Computed values

HSE06 hybrid DFT gives tetragonal CsCl$_2$ [I4/mmm, #139] a calculated width of the largest electronic gap close to E$_F$ of 4.102 eV and a calculated energy gap between occupied and unoccupied states of 4.102 eV. r2SCAN+rVV10 gives a neutral missing O atom (site 1 of 2) in hollandite-type KCr$_4$O$_8$ (26-atom host supercell) an electronic DOS in a window of about ±0.4 eV centered on the Fermi energy of 0.298 states/eV per atom, a spin polarization P close to the Fermi level of 100 %, a net magnetic moment of the simulation cell (spin only) of 20 μB and a largest atomic spin magnetic moment of 2.254 μB. HSE06 hybrid DFT predicts that the (100) surface of Y4SiSe3 [I4/mmm] (14.3 Å film) has a workfunction of 2.79 eV. CAM-B3LYP gives Mg2Cd3S5 [R3m] a calculated width of the largest electronic gap close to E$_F$ of 5.481 eV and a calculated energy gap between occupied and unoccupied states of 5.481 eV. HSE06 hybrid DFT predicts that the tetragonal Ti$_2$Ga$_3$(100) surface [P4/m, #83] (15.5 Å slab) has a workfunction of 4.14 eV. r2SCAN-L gives a neutral Kr interstitial in Ba2Au5As3 [P-4m2] (30-atom cell) an electronic DOS in a window of about ±0.4 eV centered on the Fermi energy of 0.289 states/eV per atom. PBEsol+U gives a Bi-on-Cd substitution in rhombohedral CdCrF$_6$ [R-3, #148] (1 of 4 replaced) a net magnetic moment of the simulation cell (spin only) of 9.001 μB and a largest atomic spin magnetic moment of 2.487 μB. DFT (PBEsol) gives a neutral missing Si atom (site 7 of 7) in orthorhombic Si$_{11}$C [Pmm2, #25] (48-atom host supercell) (remark: doubtful) a net magnetic moment of the simulation cell (spin only) of 0.311 μB and a largest atomic spin magnetic moment of 0.050 μB. PET-OMAD-S (machine-learned potential) predicts that monoclinic Sr$_5$Ca$_2$ [C2/c, #15] has a V/N of 48.5 Å^3/atom. DFT (PBEsol) gives the (10-10) surface of La3CoGa3Sn2 [P-62m] (12.8 Å film) an electronic DOS in a window of about ±0.2 eV centered on the Fermi energy of 0.688 states/eV per atom. mBEEF predicts that rhombohedral La$_4$MgIn$_3$ [R-3m, #166] (remark: doubtful: it includes the strain energy of another functional's geometry) has an E$_{form}$ of -0.52 eV/atom. DFT (PBEsol) predicts that the (110) surface of CrRh4 [I4/m] (8.4 Å film) has a workfunction of 4.69 eV. HSE06 hybrid DFT predicts that a neutral missing Os atom in tetragonal ThOsSi$_3$ [I4mm, #107] (25-atom supercell, elemental reference states) (remark: doubtful: it includes the strain energy of another functional's geometry) has an E$_f$ of 3.41 eV. v2-sregTM predicts that B2 PtAl [Pm-3m, #221] (remark: doubtful) has a power reflection coefficient at 589 nm of 44.87 %, a n at 589 nm of 1.965, an extinction coefficient k at 589 nm of 2.338 and a n at 193 nm of 2.167. r2SCAN+SOC gives the monoclinic Au$_2$Ag$_7$Ga$_2$(010) surface [C2/m, #12] (4.0 Å slab) (remark: doubtful) an electronic DOS in a window of about ±0.2 eV centered on the Fermi energy of 0.366 states/eV per atom. DFT (PBEsol) predicts that tetragonal PtPdAuGa [P4mm, #99] has an electronic DOS in a window of about ±0.4 eV centered on the Fermi energy of 0.275 states/eV per atom.